When the reaction Ir(EtCp)(chd)(g) + 69/4 O2(g) → Ir(s) + 13 CO2(g) + 17/2 H2O(g) (chd: 1,3-cyclohexadiene) is calculated with RPBE//rev-vdW-DF2 (remark: this method missed its lab check, putting depositions too far uphill), the electronic reaction energy ΔE<sub>r</sub> is -71.07 eV, the ΔG at 200 °C with each gas at 1 bar is -72.64 eV, the ΔG at 300 °C with each gas at 1 bar is -73.06 eV and the ΔG at 400 °C with each gas at 1 bar is -73.48 eV. When interstitial H in cubic SrTiO3 (Pm-3m) is calculated with DD-RSH-CAM, the shortest H–O bond length, q = +1 is 0.96 Å and the shortest H–O bond length, q = 0 is 0.95 Å. When a N<sub>Si</sub> center in Si (charge 0, C3v symmetry, atom: the defect's N, with 3 Si as neighbours) is calculated with r²SCAN, the on-site force constant along the stiffest axis (all other atoms fixed) is 18.4 eV/Å², the on-site force constant along the intermediate principal axis (all other atoms fixed) is 18.0 eV/Å² and the smallest eigenvalue of the on-site force-constant matrix with all other atoms held fixed is 4.98 eV/Å². We ran DD-RSH-CAM on a H<sub>N</sub> center in monoclinic Al<sub>3</sub>N<sub>4</sub>Y (Cm) (ordered alloy, 2a site coordinated by 2 Al and 2 Y at an average distance of 1.99 Å) and found that its shortest H–Al bond length, q = +2 is 1.78 Å, its H off-site displacement, q = +2 is 0.30 Å, its shortest H–Al bond length, q = +1 is 1.72 Å, its H off-site displacement, q = +1 is 0.50 Å, its shortest H–Al bond length, q = 0 is 1.70 Å and its H off-site displacement, q = 0 is 1.38 Å. When R-stacked bilayer BN switching from Ab Bc to Ab Ca stacking by interlayer sliding (layers pressed together at 4 GPa, registry given from bottom to top, anions as capital letters) is calculated with r2SCAN+rVV10 (remark: not checked against measurements), the in-plane lattice parameter a constrained to the monolayer value is 2.498 Å, the change in the electrostatic potential jump, upper minus lower vacuum is -421.9 mV, the 2D switchable OOP polarization (half the absolute change in dipole moment per area) is 1.868 pC/m, the interlayer sliding barrier is 9.29 meV per unit cell, the area-normalized sliding barrier is 1.719 meV/Å² and the peak shear stress between the layers is 592 MPa. When an Al<sub>i</sub> center in cubic Al<sub>2</sub>Ca (Fd-3m) is calculated with r²SCAN (remark: not checked against measurements), the migration volume is 4.2 Å³, the harmonic transition state theory (hTST) attempt frequency is 0.45 THz and the absolute value of the saddle-point imaginary phonon frequency is 0.6 THz. We ran GGA-PBEsol on Gd-doped polar orthorhombic Hf<sub>0.5</sub>Zr<sub>0.5</sub>O<sub>2</sub> (Pca2₁) with Gd on 6.25% of cation sites and charge-compensating vacancies on 1.56% of O sites (film orientation (001), biaxial strain -2%, alloy model: one Hf<sub>15</sub>Zr<sub>15</sub>Gd<sub>2</sub>O<sub>63</sub> SQS, domain state: single, tensor axes: 1 = long axis, 3 = P direction from the fluorite reference) (remark: not checked against measurements) and found that its d<sub>33</sub>,f along the film normal is -2.39 pm/V. When Zn-V co-doped h-BN-like AlN (25% Zn, 12.5% V of cation sites), constrained to be planar (0 GPa, Al<sub>30</sub>Zn<sub>12</sub>V<sub>6</sub>N<sub>48</sub> quasirandom supercell, single configuration) is calculated with r2SCAN+rVV10 (remark: not checked against measurements), the ΔE relative to wurtzite is 182.0 meV per formula unit.